First-principles data

| Crystal | Space group | Method | Energy separation of the spin-split valence bands [meV] | Valence-band spin-splitting constant [eV Å] | Energy separation of the spin-split conduction bands [meV] | Coefficient α of the linear-in-k spin splitting in the conduction band [eV Å] |
|---|---|---|---|---|---|---|
| SrBi2Se4 | Cmcm, no. 63 | r²SCAN+SOC | 0.00 | 0.00 | 0.00 | 0.00 |
| HgInTeI | P3m1, no. 156 | r²SCAN+SOC | 65 | 0.69 | 27 | 0.87 |
| CsAgZnS2 | Cmme, no. 67 | r²SCAN+SOC | 0.00 | 0.00 | 0.00 | 0.00 |
| Tl2C2O4 | P21/c | r²SCAN+SOC | 0.00 | 0.00 | 0.00 | 0.00 |